Relaxed structures from a DFT study of Co(acac)3 adsorbed on Co/Si-terminated CoSi(100) precovered with 5.1 Cl per nm²

They can include metastable forms and reference structures, such as a clean host or a free molecule. Learned potentials proposed many of the starting structures, and made any amorphous part.

A slab (Cl8Co64Si64), relaxed in rev-vdW-DF2 with the first 64 atoms held:
136
Lattice="12.4992 0 0 0 12.4992 0 0 0 25" pbc="T T F"
Co 0 2.219 6
Co 6.25 2.219 6
Co 3.125 5.344 6
Co 9.374 5.344 6
Co 0 8.469 6
Co 6.25 8.469 6
Co 3.125 11.594 6
Co 9.374 11.594 6
Si 0.983 0 6.055
Si 7.232 0 6.055
Si 4.107 3.125 6.055
Si 10.357 3.125 6.055
Si 0.983 6.25 6.055
Si 7.232 6.25 6.055
Si 4.107 9.374 6.055
Si 10.357 9.374 6.055
Si 4.687 0.58 6.874
Si 10.937 0.58 6.874
Co 2.468 1.562 6.929
Co 8.718 1.562 6.929
Si 1.562 3.704 6.874
Si 7.812 3.704 6.874
Co 5.593 4.687 6.929
Co 11.842 4.687 6.929
Si 4.687 6.829 6.874
Si 10.937 6.829 6.874
Co 2.468 7.812 6.929
Co 8.718 7.812 6.929
Si 1.562 9.954 6.874
Si 7.812 9.954 6.874
Co 5.593 10.937 6.929
Co 11.842 10.937 6.929
Co 4.687 2.468 8.21
Co 10.937 2.468 8.21
Co 1.562 5.593 8.21
Co 7.812 5.593 8.21
Co 4.687 8.718 8.21
Co 10.937 8.718 8.21
Co 1.562 11.842 8.21
Co 7.812 11.842 8.21
Si 0.58 1.562 8.264
Si 6.829 1.562 8.264
Si 3.704 4.687 8.264
Si 9.954 4.687 8.264
Si 0.58 7.812 8.264
Si 6.829 7.812 8.264
Si 3.704 10.937 8.264
Si 9.954 10.937 8.264
Co 5.344 0 9.139
Co 11.594 0 9.139
Si 3.125 0.983 9.084
Si 9.374 0.983 9.084
Co 2.219 3.125 9.139
Co 8.469 3.125 9.139
Si 0 4.107 9.084
Si 6.25 4.107 9.084
Co 5.344 6.25 9.139
Co 11.594 6.25 9.139
Si 3.125 7.232 9.084
Si 9.374 7.232 9.084
Co 2.219 9.374 9.139
Co 8.469 9.374 9.139
Si 0 10.357 9.084
Si 6.25 10.357 9.084
Co 0.018 2.22 10.416
Co 6.267 2.22 10.416
Co 3.142 5.345 10.416
Co 9.392 5.345 10.416
Co 0.017 8.47 10.416
Co 6.267 8.47 10.416
Co 3.142 11.595 10.416
Co 9.392 11.595 10.416
Si 4.112 3.115 10.485
Si 10.361 3.115 10.485
Si 0.987 6.24 10.485
Si 7.237 6.24 10.485
Si 4.112 9.365 10.485
Si 10.361 9.365 10.485
Si 0.987 12.49 10.485
Si 7.237 12.49 10.485
Si 4.706 0.556 11.32
Si 10.956 0.556 11.32
Co 2.489 1.526 11.336
Co 8.738 1.526 11.336
Si 1.581 3.681 11.32
Si 7.83 3.681 11.32
Co 5.613 4.651 11.336
Co 11.863 4.651 11.336
Si 4.706 6.806 11.32
Si 10.955 6.806 11.32
Co 2.489 7.775 11.336
Co 8.738 7.776 11.336
Si 1.581 9.93 11.32
Si 7.83 9.93 11.32
Co 5.613 10.9 11.336
Co 11.863 10.9 11.336
Co 4.72 2.496 12.582
Co 10.969 2.495 12.582
Co 1.595 5.62 12.582
Co 7.845 5.621 12.582
Co 4.72 8.745 12.582
Co 10.97 8.746 12.582
Co 1.595 11.87 12.582
Co 7.845 11.87 12.582
Si 0.56 1.532 12.773
Si 6.809 1.532 12.772
Si 3.685 4.657 12.773
Si 9.934 4.658 12.772
Si 0.56 7.782 12.773
Si 6.81 7.782 12.773
Si 3.685 10.907 12.773
Si 9.934 10.907 12.773
Co 2.207 3.047 13.444
Co 8.456 3.048 13.444
Co 5.331 6.171 13.444
Co 11.58 6.173 13.444
Co 2.206 9.297 13.444
Co 8.456 9.296 13.444
Co 5.331 12.421 13.444
Co 11.581 12.421 13.444
Si 3.255 0.915 13.554
Si 9.505 0.915 13.553
Si 0.131 4.039 13.553
Si 6.379 4.041 13.554
Si 3.255 7.165 13.554
Si 9.504 7.165 13.554
Si 0.13 10.29 13.554
Si 6.38 10.29 13.554
Cl 2.506 1.799 15.46
Cl 8.752 1.799 15.459
Cl 5.631 4.925 15.461
Cl 11.877 4.925 15.458
Cl 2.507 8.049 15.46
Cl 8.755 8.049 15.46
Cl 5.631 11.174 15.46
Cl 11.878 11.173 15.46

A slab (Cl8Co64Si64), relaxed in rev-vdW-DF2 with the first 64 atoms held:
136
Lattice="12.4992 0 0 0 12.4992 0 0 0 25" pbc="T T F"
Co 0 2.219 6
Co 6.25 2.219 6
Co 3.125 5.344 6
Co 9.374 5.344 6
Co 0 8.469 6
Co 6.25 8.469 6
Co 3.125 11.594 6
Co 9.374 11.594 6
Si 0.983 0 6.055
Si 7.232 0 6.055
Si 4.107 3.125 6.055
Si 10.357 3.125 6.055
Si 0.983 6.25 6.055
Si 7.232 6.25 6.055
Si 4.107 9.374 6.055
Si 10.357 9.374 6.055
Si 4.687 0.58 6.874
Si 10.937 0.58 6.874
Co 2.468 1.562 6.929
Co 8.718 1.562 6.929
Si 1.562 3.704 6.874
Si 7.812 3.704 6.874
Co 5.593 4.687 6.929
Co 11.842 4.687 6.929
Si 4.687 6.829 6.874
Si 10.937 6.829 6.874
Co 2.468 7.812 6.929
Co 8.718 7.812 6.929
Si 1.562 9.954 6.874
Si 7.812 9.954 6.874
Co 5.593 10.937 6.929
Co 11.842 10.937 6.929
Co 4.687 2.468 8.21
Co 10.937 2.468 8.21
Co 1.562 5.593 8.21
Co 7.812 5.593 8.21
Co 4.687 8.718 8.21
Co 10.937 8.718 8.21
Co 1.562 11.842 8.21
Co 7.812 11.842 8.21
Si 0.58 1.562 8.264
Si 6.829 1.562 8.264
Si 3.704 4.687 8.264
Si 9.954 4.687 8.264
Si 0.58 7.812 8.264
Si 6.829 7.812 8.264
Si 3.704 10.937 8.264
Si 9.954 10.937 8.264
Co 5.344 0 9.139
Co 11.594 0 9.139
Si 3.125 0.983 9.084
Si 9.374 0.983 9.084
Co 2.219 3.125 9.139
Co 8.469 3.125 9.139
Si 0 4.107 9.084
Si 6.25 4.107 9.084
Co 5.344 6.25 9.139
Co 11.594 6.25 9.139
Si 3.125 7.232 9.084
Si 9.374 7.232 9.084
Co 2.219 9.374 9.139
Co 8.469 9.374 9.139
Si 0 10.357 9.084
Si 6.25 10.357 9.084
Co 0.014 2.221 10.425
Co 6.264 2.219 10.412
Co 3.14 5.343 10.412
Co 9.388 5.346 10.425
Co 0.015 8.468 10.412
Co 6.263 8.471 10.425
Co 3.139 11.595 10.425
Co 9.389 11.593 10.412
Si 4.112 3.113 10.489
Si 10.362 3.12 10.48
Si 0.987 6.237 10.489
Si 7.237 6.244 10.48
Si 4.112 9.369 10.481
Si 10.361 9.362 10.489
Si 0.988 12.494 10.48
Si 7.237 12.487 10.489
Si 4.707 0.558 11.32
Si 10.936 0.55 11.33
Co 2.496 1.525 11.343
Co 8.722 1.543 11.31
Si 1.582 3.683 11.32
Si 7.811 3.675 11.331
Co 11.87 4.65 11.343
Co 5.598 4.668 11.31
Si 4.686 6.8 11.331
Si 10.956 6.808 11.32
Co 2.473 7.792 11.31
Co 8.745 7.775 11.343
Si 1.561 9.925 11.33
Si 7.832 9.933 11.32
Co 5.621 10.9 11.343
Co 11.847 10.917 11.31
Co 4.739 2.496 12.605
Co 10.963 2.47 12.581
Co 1.614 5.621 12.606
Co 7.838 5.595 12.581
Co 4.714 8.72 12.582
Co 10.988 8.745 12.606
Co 1.589 11.845 12.581
Co 7.864 11.87 12.606
Si 0.567 1.516 12.777
Si 6.829 1.518 12.789
Si 3.704 4.643 12.788
Si 9.942 4.64 12.778
Si 0.579 7.767 12.787
Si 6.817 7.765 12.778
Si 3.692 10.89 12.778
Si 9.954 10.892 12.787
Co 2.199 3.048 13.442
Co 11.573 6.172 13.442
Co 8.449 9.297 13.442
Co 5.324 12.422 13.442
Co 8.487 2.99 13.483
Co 5.362 6.115 13.482
Co 2.236 9.24 13.482
Co 11.611 12.365 13.482
Si 3.244 0.907 13.554
Si 9.472 0.918 13.566
Si 0.119 4.032 13.555
Si 6.347 4.043 13.566
Si 3.222 7.168 13.566
Si 9.494 7.157 13.555
Si 0.097 10.293 13.566
Si 6.369 10.282 13.555
Cl 10.561 0.274 15.485
Cl 2.517 1.818 15.46
Cl 7.437 3.401 15.485
Cl 11.891 4.943 15.46
Cl 4.312 6.526 15.485
Cl 8.767 8.069 15.46
Cl 1.187 9.649 15.485
Cl 5.642 11.194 15.46

A slab (Cl8Co64Si64), relaxed in rev-vdW-DF2 with the first 64 atoms held:
136
Lattice="12.4992 0 0 0 12.4992 0 0 0 25" pbc="T T F"
Co 0 2.219 6
Co 6.25 2.219 6
Co 3.125 5.344 6
Co 9.374 5.344 6
Co 0 8.469 6
Co 6.25 8.469 6
Co 3.125 11.594 6
Co 9.374 11.594 6
Si 0.983 0 6.055
Si 7.232 0 6.055
Si 4.107 3.125 6.055
Si 10.357 3.125 6.055
Si 0.983 6.25 6.055
Si 7.232 6.25 6.055
Si 4.107 9.374 6.055
Si 10.357 9.374 6.055
Si 4.687 0.58 6.874
Si 10.937 0.58 6.874
Co 2.468 1.562 6.929
Co 8.718 1.562 6.929
Si 1.562 3.704 6.874
Si 7.812 3.704 6.874
Co 5.593 4.687 6.929
Co 11.842 4.687 6.929
Si 4.687 6.829 6.874
Si 10.937 6.829 6.874
Co 2.468 7.812 6.929
Co 8.718 7.812 6.929
Si 1.562 9.954 6.874
Si 7.812 9.954 6.874
Co 5.593 10.937 6.929
Co 11.842 10.937 6.929
Co 4.687 2.468 8.21
Co 10.937 2.468 8.21
Co 1.562 5.593 8.21
Co 7.812 5.593 8.21
Co 4.687 8.718 8.21
Co 10.937 8.718 8.21
Co 1.562 11.842 8.21
Co 7.812 11.842 8.21
Si 0.58 1.562 8.264
Si 6.829 1.562 8.264
Si 3.704 4.687 8.264
Si 9.954 4.687 8.264
Si 0.58 7.812 8.264
Si 6.829 7.812 8.264
Si 3.704 10.937 8.264
Si 9.954 10.937 8.264
Co 5.344 0 9.139
Co 11.594 0 9.139
Si 3.125 0.983 9.084
Si 9.374 0.983 9.084
Co 2.219 3.125 9.139
Co 8.469 3.125 9.139
Si 0 4.107 9.084
Si 6.25 4.107 9.084
Co 5.344 6.25 9.139
Co 11.594 6.25 9.139
Si 3.125 7.232 9.084
Si 9.374 7.232 9.084
Co 2.219 9.374 9.139
Co 8.469 9.374 9.139
Si 0 10.357 9.084
Si 6.25 10.357 9.084
Co 0.022 2.22 10.419
Co 6.267 2.216 10.419
Co 3.141 5.342 10.418
Co 9.392 5.343 10.416
Co 0.017 8.471 10.416
Co 6.267 8.469 10.416
Co 3.139 11.6 10.417
Co 9.391 11.595 10.418
Si 4.118 3.117 10.48
Si 10.364 3.109 10.488
Si 0.986 6.243 10.476
Si 7.237 6.239 10.484
Si 4.112 9.366 10.483
Si 10.36 9.366 10.483
Si 0.984 12.495 10.49
Si 7.237 12.49 10.486
Si 4.703 0.562 11.322
Si 10.96 0.556 11.323
Co 8.746 1.526 11.339
Co 2.477 1.563 11.331
Si 1.577 3.682 11.324
Si 7.832 3.679 11.319
Co 5.617 4.647 11.334
Co 11.858 4.648 11.336
Si 4.706 6.804 11.316
Si 10.953 6.806 11.316
Co 2.486 7.774 11.333
Co 8.736 7.775 11.335
Si 1.58 9.93 11.317
Si 7.829 9.931 11.319
Co 5.608 10.905 11.34
Co 11.862 10.9 11.338
Co 4.727 2.504 12.593
Co 10.991 2.491 12.592
Co 1.585 5.602 12.565
Co 7.844 5.619 12.582
Co 4.715 8.739 12.581
Co 10.965 8.745 12.579
Co 1.586 11.864 12.591
Co 7.838 11.871 12.586
Si 0.586 1.522 12.831
Si 6.815 1.53 12.772
Si 3.681 4.653 12.761
Si 9.934 4.658 12.775
Si 0.557 7.785 12.768
Si 6.804 7.778 12.773
Si 3.686 10.893 12.765
Si 9.929 10.905 12.771
Co 8.46 3.046 13.444
Co 5.323 6.161 13.441
Co 11.583 6.178 13.438
Co 2.202 9.295 13.441
Co 8.452 9.295 13.44
Co 11.577 12.419 13.446
Si 3.225 0.907 13.463
Si 0.114 4.04 13.542
Si 3.245 7.151 13.55
Si 9.503 7.165 13.549
Si 6.375 10.282 13.547
Co 5.309 12.433 13.463
Si 9.506 0.915 13.558
Co 2.232 2.997 13.554
Si 6.385 4.043 13.561
Si 0.122 10.278 13.554
Cl 11.87 4.911 15.432
Cl 2.491 8.037 15.448
Cl 8.761 1.807 15.46
Cl 5.656 4.951 15.455
Cl 8.744 8.041 15.453
Cl 5.625 11.154 15.452
Cl 11.881 11.159 15.46
Cl 2.414 3.126 15.7

A slab (Cl8Co64Si64), relaxed in rev-vdW-DF2 with the first 64 atoms held:
136
Lattice="12.4992 0 0 0 12.4992 0 0 0 25" pbc="T T F"
Co 0 2.219 6
Co 6.25 2.219 6
Co 3.125 5.344 6
Co 9.374 5.344 6
Co 0 8.469 6
Co 6.25 8.469 6
Co 3.125 11.594 6
Co 9.374 11.594 6
Si 0.983 0 6.055
Si 7.232 0 6.055
Si 4.107 3.125 6.055
Si 10.357 3.125 6.055
Si 0.983 6.25 6.055
Si 7.232 6.25 6.055
Si 4.107 9.374 6.055
Si 10.357 9.374 6.055
Si 4.687 0.58 6.874
Si 10.937 0.58 6.874
Co 2.468 1.562 6.929
Co 8.718 1.562 6.929
Si 1.562 3.704 6.874
Si 7.812 3.704 6.874
Co 5.593 4.687 6.929
Co 11.842 4.687 6.929
Si 4.687 6.829 6.874
Si 10.937 6.829 6.874
Co 2.468 7.812 6.929
Co 8.718 7.812 6.929
Si 1.562 9.954 6.874
Si 7.812 9.954 6.874
Co 5.593 10.937 6.929
Co 11.842 10.937 6.929
Co 4.687 2.468 8.21
Co 10.937 2.468 8.21
Co 1.562 5.593 8.21
Co 7.812 5.593 8.21
Co 4.687 8.718 8.21
Co 10.937 8.718 8.21
Co 1.562 11.842 8.21
Co 7.812 11.842 8.21
Si 0.58 1.562 8.264
Si 6.829 1.562 8.264
Si 3.704 4.687 8.264
Si 9.954 4.687 8.264
Si 0.58 7.812 8.264
Si 6.829 7.812 8.264
Si 3.704 10.937 8.264
Si 9.954 10.937 8.264
Co 5.344 0 9.139
Co 11.594 0 9.139
Si 3.125 0.983 9.084
Si 9.374 0.983 9.084
Co 2.219 3.125 9.139
Co 8.469 3.125 9.139
Si 0 4.107 9.084
Si 6.25 4.107 9.084
Co 5.344 6.25 9.139
Co 11.594 6.25 9.139
Si 3.125 7.232 9.084
Si 9.374 7.232 9.084
Co 2.219 9.374 9.139
Co 8.469 9.374 9.139
Si 0 10.357 9.084
Si 6.25 10.357 9.084
Co 0.016 2.216 10.42
Co 6.27 2.219 10.418
Co 3.144 5.343 10.417
Co 9.391 5.341 10.417
Co 0.015 8.469 10.414
Co 6.265 8.473 10.417
Co 3.14 11.592 10.427
Co 9.391 11.599 10.416
Si 4.114 3.109 10.486
Si 10.364 3.114 10.475
Si 0.989 6.241 10.482
Si 7.235 6.243 10.475
Si 4.111 9.369 10.487
Si 10.358 9.366 10.481
Si 0.992 12.493 10.482
Si 7.237 12.494 10.498
Si 4.712 0.556 11.324
Si 10.939 0.551 11.332
Co 2.495 1.524 11.34
Co 8.718 1.561 11.333
Si 1.581 3.678 11.317
Si 7.827 3.678 11.321
Co 5.607 4.649 11.336
Co 11.864 4.643 11.33
Si 4.704 6.81 11.314
Si 10.954 6.799 11.312
Co 2.481 7.783 11.339
Co 8.733 7.772 11.334
Si 1.572 9.935 11.329
Si 7.834 9.936 11.32
Co 5.626 10.905 11.345
Co 11.855 10.921 11.316
Co 4.74 2.491 12.593
Co 10.963 2.467 12.573
Co 1.59 5.618 12.58
Co 7.834 5.595 12.561
Co 4.712 8.748 12.586
Co 10.956 8.726 12.581
Co 1.595 11.884 12.601
Co 7.867 11.875 12.614
Si 0.565 1.529 12.778
Si 6.836 1.526 12.841
Si 9.935 4.646 12.754
Si 3.681 4.658 12.771
Si 0.554 7.772 12.77
Si 6.805 7.785 12.766
Si 3.685 10.9 12.766
Si 9.959 10.882 12.787
Co 2.207 3.048 13.442
Co 5.333 6.18 13.435
Co 11.567 6.156 13.437
Co 8.452 9.294 13.437
Si 6.361 4.039 13.539
Si 9.485 7.139 13.547
Si 3.251 7.157 13.54
Co 2.18 9.304 13.471
Si 0.091 10.287 13.474
Co 5.327 12.42 13.453
Co 11.606 12.365 13.496
Si 3.257 0.924 13.561
Si 9.456 0.915 13.553
Co 8.486 3.008 13.553
Si 0.122 4.029 13.553
Si 6.381 10.287 13.559
Cl 5.598 4.905 15.424
Cl 11.903 4.948 15.447
Cl 8.749 8.03 15.447
Cl 10.52 0.28 15.458
Cl 2.518 1.824 15.464
Cl 2.493 8.011 15.453
Cl 5.638 11.17 15.466
Cl 8.647 3.283 15.685

A slab (C15Cl8Co65H21O6Si64), relaxed in rev-vdW-DF2 with the first 64 atoms held:
179
Lattice="12.4992 0 0 0 12.4992 0 0 0 30" pbc="T T F"
Co 0 2.219 6
Co 6.25 2.219 6
Co 3.125 5.344 6
Co 9.374 5.344 6
Co 0 8.469 6
Co 6.25 8.469 6
Co 3.125 11.594 6
Co 9.374 11.594 6
Si 0.983 0 6.055
Si 7.232 0 6.055
Si 4.107 3.125 6.055
Si 10.357 3.125 6.055
Si 0.983 6.25 6.055
Si 7.232 6.25 6.055
Si 4.107 9.374 6.055
Si 10.357 9.374 6.055
Si 4.687 0.58 6.874
Si 10.937 0.58 6.874
Co 2.468 1.562 6.929
Co 8.718 1.562 6.929
Si 1.562 3.704 6.874
Si 7.812 3.704 6.874
Co 5.593 4.687 6.929
Co 11.842 4.687 6.929
Si 4.687 6.829 6.874
Si 10.937 6.829 6.874
Co 2.468 7.812 6.929
Co 8.718 7.812 6.929
Si 1.562 9.954 6.874
Si 7.812 9.954 6.874
Co 5.593 10.937 6.929
Co 11.842 10.937 6.929
Co 4.687 2.468 8.21
Co 10.937 2.468 8.21
Co 1.562 5.593 8.21
Co 7.812 5.593 8.21
Co 4.687 8.718 8.21
Co 10.937 8.718 8.21
Co 1.562 11.842 8.21
Co 7.812 11.842 8.21
Si 0.58 1.562 8.264
Si 6.829 1.562 8.264
Si 3.704 4.687 8.264
Si 9.954 4.687 8.264
Si 0.58 7.812 8.264
Si 6.829 7.812 8.264
Si 3.704 10.937 8.264
Si 9.954 10.937 8.264
Co 5.344 0 9.139
Co 11.594 0 9.139
Si 3.125 0.983 9.084
Si 9.374 0.983 9.084
Co 2.219 3.125 9.139
Co 8.469 3.125 9.139
Si 0 4.107 9.084
Si 6.25 4.107 9.084
Co 5.344 6.25 9.139
Co 11.594 6.25 9.139
Si 3.125 7.232 9.084
Si 9.374 7.232 9.084
Co 2.219 9.374 9.139
Co 8.469 9.374 9.139
Si 0 10.357 9.084
Si 6.25 10.357 9.084
Co 0.012 2.231 10.428
Co 6.268 2.214 10.412
Co 3.135 5.341 10.405
Co 9.402 5.36 10.435
Co 0.003 8.466 10.422
Co 6.277 8.468 10.424
Co 3.138 11.602 10.41
Co 9.401 11.603 10.407
Si 0.984 0.006 10.481
Si 4.113 3.094 10.491
Si 10.356 3.122 10.502
Si 0.987 6.248 10.474
Si 7.244 6.253 10.478
Si 4.114 9.364 10.47
Si 10.359 9.371 10.511
Si 7.238 12.493 10.474
Si 4.692 0.549 11.326
Si 10.948 0.555 11.333
Si 1.588 3.683 11.314
Si 7.819 3.675 11.32
Co 5.597 4.657 11.286
Co 11.849 4.686 11.348
Si 4.697 6.805 11.306
Si 10.959 6.811 11.342
Co 2.474 7.796 11.298
Si 1.558 9.918 11.316
Si 7.852 9.915 11.316
Co 5.609 10.886 11.317
Co 11.83 10.925 11.335
Co 2.493 1.535 11.351
Co 8.736 1.523 11.357
Co 8.739 7.801 11.39
Co 1.585 11.814 12.542
Co 7.854 11.799 12.529
Co 4.729 2.467 12.614
Co 10.963 2.456 12.614
Co 1.612 5.619 12.58
Co 7.837 5.596 12.558
Co 4.728 8.716 12.573
Co 10.97 8.704 12.644
Si 3.709 4.64 12.734
Si 0.631 1.52 12.818
Si 6.83 1.514 12.774
Si 0.572 7.751 12.789
Si 6.84 7.761 12.835
Si 3.69 10.905 12.764
Si 9.959 4.657 12.859
Si 9.97 10.921 12.877
Co 8.476 3.041 13.436
Si 0.111 4 13.44
Co 5.346 6.106 13.429
Co 5.378 12.399 13.391
Co 2.258 3.016 13.488
Si 6.321 4.043 13.524
Si 3.226 7.168 13.514
Co 2.231 9.23 13.468
Si 0.081 10.29 13.537
Si 6.362 10.261 13.492
Co 11.639 12.411 13.492
Si 9.45 0.886 13.645
Co 11.611 6.105 13.591
Si 9.472 7.107 13.59
Co 8.481 9.268 13.603
Si 3.247 0.857 13.728
O 9.011 7.106 15.306
H 1.754 5.972 15.378
Cl 4.255 6.385 15.428
H 5.982 8.345 15.438
C 8.173 8.277 15.392
Cl 5.697 11.133 15.416
Cl 12.128 0.825 15.452
Cl 7.298 3.554 15.455
Cl 1.191 9.601 15.468
Cl 8.644 0.515 15.601
Cl 2.741 3.298 15.591
O 11.554 6.251 15.591
Cl 2.836 0.146 15.68
C 8.846 9.508 15.671
H 8.207 10.363 15.91
C 6.834 7.978 16.019
H 6.734 6.893 16.128
H 10.826 11.544 16.122
C 12.389 5.389 16.197
C 1.259 5.913 16.355
C 10.101 9.542 16.397
H 1.158 6.945 16.731
C 11.929 4.212 16.754
Co 10.162 6.748 16.823
O 10.743 8.523 16.779
C 10.635 10.825 16.925
O 9.677 4.93 17.047
H 1.873 5.303 17.021
H 6.777 8.435 17.016
H 0.162 3.469 17.073
C 10.563 4.011 17.095
H 10.584 1.862 17.213
H 11.559 10.643 17.485
H 9.878 11.29 17.577
H 9.04 2.643 17.724
C 10.132 2.723 17.722
O 8.731 7.193 17.943
O 11.393 6.568 18.24
H 10.486 2.727 18.769
C 8.7 7.023 19.212
H 6.617 6.569 19.364
C 11.092 6.523 19.482
H 7.011 8.273 19.637
C 7.347 7.244 19.834
C 9.802 6.681 20.004
H 0.269 5.348 20.1
H 0.502 7.095 20.254
C 12.269 6.285 20.389
H 7.364 7.072 20.916
H 9.661 6.586 21.079
H 11.972 6.235 21.443

A slab (C15Cl8Co65H21O6Si64), relaxed in rev-vdW-DF2 with the first 64 atoms held:
179
Lattice="12.4992 0 0 0 12.4992 0 0 0 30" pbc="T T F"
Co 0 2.219 6
Co 6.25 2.219 6
Co 3.125 5.344 6
Co 9.374 5.344 6
Co 0 8.469 6
Co 6.25 8.469 6
Co 3.125 11.594 6
Co 9.374 11.594 6
Si 0.983 0 6.055
Si 7.232 0 6.055
Si 4.107 3.125 6.055
Si 10.357 3.125 6.055
Si 0.983 6.25 6.055
Si 7.232 6.25 6.055
Si 4.107 9.374 6.055
Si 10.357 9.374 6.055
Si 4.687 0.58 6.874
Si 10.937 0.58 6.874
Co 2.468 1.562 6.929
Co 8.718 1.562 6.929
Si 1.562 3.704 6.874
Si 7.812 3.704 6.874
Co 5.593 4.687 6.929
Co 11.842 4.687 6.929
Si 4.687 6.829 6.874
Si 10.937 6.829 6.874
Co 2.468 7.812 6.929
Co 8.718 7.812 6.929
Si 1.562 9.954 6.874
Si 7.812 9.954 6.874
Co 5.593 10.937 6.929
Co 11.842 10.937 6.929
Co 4.687 2.468 8.21
Co 10.937 2.468 8.21
Co 1.562 5.593 8.21
Co 7.812 5.593 8.21
Co 4.687 8.718 8.21
Co 10.937 8.718 8.21
Co 1.562 11.842 8.21
Co 7.812 11.842 8.21
Si 0.58 1.562 8.264
Si 6.829 1.562 8.264
Si 3.704 4.687 8.264
Si 9.954 4.687 8.264
Si 0.58 7.812 8.264
Si 6.829 7.812 8.264
Si 3.704 10.937 8.264
Si 9.954 10.937 8.264
Co 5.344 0 9.139
Co 11.594 0 9.139
Si 3.125 0.983 9.084
Si 9.374 0.983 9.084
Co 2.219 3.125 9.139
Co 8.469 3.125 9.139
Si 0 4.107 9.084
Si 6.25 4.107 9.084
Co 5.344 6.25 9.139
Co 11.594 6.25 9.139
Si 3.125 7.232 9.084
Si 9.374 7.232 9.084
Co 2.219 9.374 9.139
Co 8.469 9.374 9.139
Si 0 10.357 9.084
Si 6.25 10.357 9.084
Co 0.018 2.221 10.417
Co 6.266 2.22 10.416
Co 3.141 5.346 10.419
Co 9.392 5.345 10.416
Co 0.017 8.469 10.417
Co 6.266 8.469 10.417
Co 3.142 11.595 10.417
Co 9.392 11.594 10.415
Si 4.111 3.116 10.486
Si 10.362 3.115 10.484
Si 0.987 6.239 10.487
Si 7.237 6.241 10.483
Si 4.111 9.365 10.486
Si 10.362 9.364 10.484
Si 0.987 12.49 10.485
Si 7.236 12.49 10.481
Si 4.705 0.557 11.32
Si 10.956 0.556 11.319
Co 2.487 1.526 11.34
Co 8.738 1.526 11.332
Si 1.58 3.682 11.322
Si 7.831 3.681 11.317
Co 5.613 4.652 11.335
Co 11.863 4.651 11.337
Si 4.706 6.806 11.322
Si 10.955 6.804 11.321
Co 2.488 7.776 11.337
Co 8.738 7.776 11.334
Si 1.58 9.931 11.319
Si 7.83 9.929 11.318
Co 5.612 10.901 11.334
Co 11.861 10.901 11.335
Co 4.719 2.498 12.585
Co 10.969 2.495 12.583
Co 1.594 5.621 12.591
Co 7.845 5.622 12.58
Co 4.72 8.748 12.585
Co 10.969 8.744 12.582
Co 1.593 11.87 12.584
Co 7.845 11.87 12.577
Si 0.558 1.531 12.775
Si 6.808 1.531 12.767
Si 3.686 4.656 12.778
Si 9.933 4.655 12.771
Si 0.558 7.779 12.776
Si 6.81 7.78 12.773
Si 3.685 10.909 12.778
Si 9.933 10.905 12.77
Co 8.456 3.044 13.437
Co 5.331 6.169 13.447
Co 11.577 6.169 13.449
Co 2.203 9.3 13.444
Co 8.456 9.294 13.442
Co 5.334 12.418 13.442
Co 11.576 12.421 13.445
Si 9.5 0.913 13.543
Co 2.203 3.052 13.451
Si 6.382 4.037 13.542
Si 3.254 7.168 13.547
Si 0.124 10.291 13.55
Si 6.381 10.29 13.546
Si 3.257 0.915 13.553
Si 0.125 4.039 13.557
Si 9.501 7.165 13.551
Cl 2.483 1.782 15.445
Cl 8.713 1.789 15.454
Cl 5.687 4.929 15.473
Cl 11.835 4.914 15.471
Cl 2.5 8.097 15.463
Cl 8.754 8.055 15.468
Cl 5.672 11.2 15.472
Cl 11.839 11.175 15.462
H 2.561 4.725 16.201
H 1.971 11.438 16.583
C 2.624 5.14 17.221
H 3.471 5.835 17.264
H 1.685 5.679 17.406
H 3.555 11.275 17.362
C 2.474 11.121 17.508
H 10.15 2.965 17.707
H 2.291 10.054 17.679
C 2.769 4.022 18.215
O 1.97 0.72 18.429
O 1.706 3.331 18.394
H 9.832 1.48 18.619
H 4.834 4.436 18.575
C 10.055 2.55 18.724
C 2.008 11.962 18.664
C 3.998 3.797 18.852
O 12.251 1.861 19.171
H 9.229 3.062 19.233
C 11.364 2.74 19.44
Co 1.544 2.014 19.725
C 4.231 2.78 19.789
H 6.007 1.602 19.939
H 1.739 10.268 19.939
C 1.681 11.353 19.884
H 6.306 3.361 20.027
O 3.351 1.975 20.252
C 5.622 2.558 20.325
C 11.536 3.833 20.305
H 10.688 4.5 20.451
O 1.292 3.416 20.958
C 0.209 4.095 21.025
C 1.291 12.05 21.035
O 1.186 0.821 21.138
H 5.59 2.481 21.421
H 1.063 5.947 21.667
C 0.266 5.257 21.983
H 11.814 5.798 22.031
H 1.031 10.212 22.159
C 0.961 11.297 22.298
H 12.444 11.56 22.626
H 0.533 4.893 22.985
H 1.65 11.608 23.097
